{"formula": "GaAl₄P₄As", "sg": "R3m", "xc": "AM05", "hole effective mass (harmonic mean over directions) [m0]": 0.315}
{"formula": "ZrSnGeSi₃N₈", "sg": "Pm", "xc": "PBE", "hole effective mass (harmonic mean over directions) [m0]": 1.890, "mixing enthalpy with respect to Pm Sn₂GeSi₃N₈ and Pm Zr₂GeSi₃N₈ [meV/atom]": 7.153}
{"formula": "Zr₂GeSi₃N₈", "sg": "Pm", "xc": "LDA", "remark": "doubtful", "hole effective mass (harmonic mean over directions) [m0]": 1.509}
{"formula": "LiGeSiN₃", "sg": "Cm", "xc": "PBE", "hole effective mass (harmonic mean over directions) [m0]": 1.997, "Hill-averaged shear modulus G_H [GPa]": 101.1, "Young's modulus E in the Hill approximation [GPa]": 244.2, "ω_max(Γ) of the simulation cell [cm^-1]": 1020, "Poisson's ratio (Voigt–Reuss–Hill average)": 0.208, "longitudinal sound speed in the polycrystalline material [km s⁻¹]": 8.395}
{"formula": "K₄NaAgCl₆", "sg": "Cmmm", "xc": "PBE+D3", "remark": "doubtful", "hole effective mass (harmonic mean over directions) [m0]": 1.899}
{"formula": "magnesium chloride (MgCl₂)", "sg": "Pmma", "case": "2D sheet, 1L nanosheet", "xc": "r2SCAN+D3(BJ)", "hole effective mass (harmonic mean over directions) [m0]": 1.049}
{"formula": "Al4SiO8", "sg": "C2/m", "xc": "PBEsol", "hole effective mass (harmonic mean over directions) [m0]": 5.091, "Hill-averaged shear modulus G_H [GPa]": 109.8, "Young's modulus E in the Hill approximation [GPa]": 276.7, "Poisson's ratio (Voigt–Reuss–Hill average)": 0.260, "longitudinal sound speed in the polycrystalline material [km s⁻¹]": 9.812}
{"formula": "MgZnCdO3", "sg": "Cm", "xc": "r2SCAN", "remark": "doubtful", "hole effective mass (harmonic mean over directions) [m0]": 0.680}